Simulation summary

ScVNO(11-20) slab (R3m), 7.5 Å thick film / DFT-PBEsol (remark: doubtful) / surface energy γ: 2.25 J/m2
Cd6SSe3Te2 (P3m1) / DFT-PBEsol / incompressibility: 49 GPa
CoCdAs(100) slab (P4/nmm), 8.0 Å thick film / DFT-PBEsol / electronic density of states near the Fermi level (within about 0.2 eV): 0.593 states/eV per atom / maximum spin magnetic moment on a single atom: 0.001 μ_B
InGaSSe, Pb-on-In substitution (Pb_In) in a sheet, 1 of 9 replaced / DFT-PBEsol (remark: doubtful) / WF: 4.58 eV